Simulation summary

PBEsol predicts that S at the asymmetric 52.2° grain boundary (3 -4 0)/(2 -11 10) (Σ75) in bcc Mo (lowest arrangement found, 2.69 solute atoms per nm²) (remark: not checked against measurements) has a ΔE_seg averaged per solute atom, reference most stable site in bulk Mo (negative = bound) of -2.69 eV.